Computed values

Within ωB97M-V/SMD//B3LYP-D4 with no outer waters, [InF₆]3− in water (oct., spin mult. 1) is found to have a Wiberg bond order from In to F of 0.37.